Crystal	Symmetry	Case	Method	Remark	Electron affinity χ [eV]	experiment
CsO3Cl	Pmn2_1, no. 31	(100) facet, 13.1 Å thick film	DFT (PBE)	-	1.07	-
AlAs (aluminum arsenide)	-	(110) facet, 6.1 Å thick film	DFT-LDA	-	5.25	AlAs (F-43m): electron affinity = 3.5 eV (300 K)
Mo3Se5Te	Cm	sheet, 1 layer	rev-vdW-DF2	doubtful	3.83	-
2H-SiGe	-	(11-20) facet, 7.8 Å slab, dangling bonds saturated with H	HSE06@PBE	-	2.84	-
rutile MgF2	P42/mnm	(001) surface, 10.7 Å film	rVV10	-	2.14	-
SrBiO2Br	Cmcm, no. 63	(100) facet, 8.8 Å thick film	DFT (PBE)	-	4.37	-
BiSbTe3	P2/m, no. 10	two-dimensional crystal, thickness 1 layer	PBE+D3(BJ)	-	4.26	-
rocksalt barium selenide	-	(110) facet, 9.4 Å thick film	r2SCAN meta-GGA	-	1.79	BaSe (cubic, Fm-3m): electron affinity = 0.95 eV (298 K)
WMoS3Te	Pm	sheet, 2 layers	PBE0@PBE	doubtful	4.60	-
WMoSe2Te2	Pm, no. 6	two-dimensional crystal, thickness 1 layer	DFT-LDA	-	3.82	-
Sb4SeS5	-	two-dimensional crystal	DFT (PBEsol)	doubtful	4.90	-
AlYO3	P3m1, no. 156	(11-20) facet, 6.6 Å thick film	DFT (PBE)	-	1.34	-